First-principles data

hexagonal CNb2Si (#194) (+2% biaxial strain parallel to (0001), zero out-of-plane strain) was studied in PBEsol, where its computed bandgap equals 0.0 eV.
monoclinic Al6CuRu2 (#15) (-1% axial strain in the [010] direction) was studied in r2SCAN, where its atomic volume equals 16 A^3/atom.
rhombohedral Co2Fe5Pt (#160) was studied in HISS, where its total magnetic moment per atom equals 2.4 μB per atom.
Within r2SCAN, monoclinic PdPt3Si4 (#6) is found to have a density of electronic states g(E) within roughly 0.4 eV on either side of the Fermi level of 0.238 states/eV per atom.